First-principles data

tetragonal intermetallic La2ZnGa10 (space group #139)
functional: r2SCAN
mean Bader basin volume (La): 23.4 Å³
mean Bader basin volume (Zn): 15.3 Å³
mean Bader basin volume (Ga): 19.5 Å³

K3Bi2ScTe6 (space group C2/m)
functional: r2SCAN+rVV10
mean Bader basin volume (K): 22.6 Å³
mean Bader basin volume (Bi): 26.4 Å³
mean Bader basin volume (Sc): 12.2 Å³
mean Bader basin volume (Te): 47.8 Å³